We ran LAK on r²SCAN geometries on a Ga atom (bonded to 5 O; 2.48 Å from the defect) at an O vacancy holding two H (charge +2; as one H on metal and a hydroxyl; the missing O was bonded to 2 Ga and 1 Zn; nearest metals Zn at 1.7 Å, Ga at 1.8 Å, Ga at 3.1 Å, Ga at 3.3 Å and Ga at 3.3 Å) in gallium zinc oxide (amorphous, 2 Ga per 1 Zn) (remark: such values missed their lab check; a learned potential made the glass; includes a lasting rearrangement of the glass) and found that its C_Q (e²qQ/h) of ⁷¹Ga is 18.6 MHz.

We ran r2SCAN on a Ga atom (bonded to 4 O; 1.79 Å from the defect) at an O vacancy (charge +2; the missing O was bonded to 3 Ga; nearest metals Ga at 1.8 Å, Ga at 2.3 Å, Ga at 2.4 Å, Ga at 2.5 Å and In at 3.5 Å) in indium gallium oxide (amorphous, 1 In per 5 Ga) (remark: such values missed their lab check; a learned potential made the glass) and found that its C_Q (e²qQ/h) of ⁷¹Ga is 8.1 MHz and its η (EFG) is 0.87.

We ran HSE06 on r²SCAN geometries on a Ga atom (bonded to 4 O; 3.27 Å from the defect) at an O vacancy with one H 2.1 Å away (charge -1; as H on metal; the missing O was bonded to 3 Ga; the metals nearest to the vacant site are Ga at 1.5 Å, Ga at 1.7 Å, Ga at 2.5 Å, Ga at 3.5 Å and Zn at 3.5 Å) in gallium zinc oxide (amorphous, 5 Ga per 1 Zn) (remark: such values missed their lab check; a learned potential made the glass; metals trap two of the electrons) and found that its C_Q (e²qQ/h) of ⁷¹Ga is 23.7 MHz.

We ran LAK on r²SCAN geometries on a Ga atom (with a share of the trapped electrons; neighbours O at 1.92, 2.01, 2.04 and 2.11 Å; nearest metal Zn at 2.73 Å; 1.56 Å from the defect) at an O vacancy (charge 0; the missing O was bonded to 2 Ga and 1 Zn; nearest metals Ga at 1.6 Å, Zn at 1.7 Å, Ga at 2.2 Å, Ga at 2.6 Å and In at 3.3 Å) in amorphous In-Ga-Zn oxide (In:Ga:Zn = 1:4:1) (remark: such values missed their lab check; a learned potential made the glass) and found that its C_Q (e²qQ/h) of ⁷¹Ga is -17.5 MHz and its η (EFG) is 0.40.

When a Ga atom (bonded to 5 O; to 4 O without the defect; 3.15 Å from the defect) at an O vacancy (charge 0; the missing O was bonded to 3 Ga; nearest metals Ga at 2.1 Å, Ga at 2.1 Å, Ga at 2.3 Å, Ga at 3.0 Å and Ga at 3.2 Å) in amorphous Ga2O3 is calculated with r2SCAN (remark: such values missed their lab check; a learned potential made the glass), the C_Q (e²qQ/h) of ⁷¹Ga is 14.7 MHz and the η (EFG) is 0.77.